Compound & System & Functional & Remark & Shortest lattice parameter of the pseudocubic cell [Å] & Length of the middle pseudocubic axis [Å] & Longest pseudocubic axis [Å] \\
\hline
non-polar orthorhombic (Pbcn) Hf0.5Zr0.5O2 with Sc on 6.25% of the cation sites and compensating vacancies on 1.56% of the O sites & clamped to the polar phase's (001) plane at -2% biaxial strain, in its own lowest orientation, one quasi-random Hf15Zr15Sc2O63 cell & r2SCAN+rVV10 & not checked against measurements & 4.939 & 5.136 & 5.684 \\
La-Nb co-doped m-HfO2 (P21/c), 12.5 cat% La and 12.5 cat% Nb & fully relaxed, single Hf24La4Nb4O64 SQS & r2SCAN & not checked against measurements & 5.186 & 5.223 & 5.401 \\
aluminum-substituted tetragonal HfO2 (P42/nmc) with a cation doping level of 6.25%, a compensating vacancy concentration of 1.56% of O sites and sequential dopant filling of adjacent cation layers parallel to (010) of the ferroelectric phase & Hf30Al2O63 periodic cell, no epitaxial constraint, relaxed lattice & HSE06 & not checked against measurements; the tetragonal cell is distorted, and is tetragonal only on average & 5.049 & 5.070 & 5.177 \\
antipolar orthorhombic (Pbca) Hf0.5Zr0.5O2 co-doped with 9.38 cat.% Al and 9.38 cat.% P & fully relaxed, single Hf13Zr13Al3P3O64 SQS & r2SCAN & not checked against measurements & 4.972 & 5.135 & 5.219 \\